Computed values

compound  case  functional  remark  total integrated IR intensity of their stretching bands after the step (out-of-plane polarization) [km/mol]
amorphous SiO2 slab bearing 4.1 OH per square nanometer of surface  cell's unreacted O-H bonds (3, held in place) around the step O-H* + Si(nPr)(OMe)3 → O-Si(nPr)(OMe)2* + MeOH, 1.5 nm² cell  PBEsol Born charges  not checked against measurements; one small patch, and a learned potential made the glass; the product may have lower forms; rough, from few k-points  26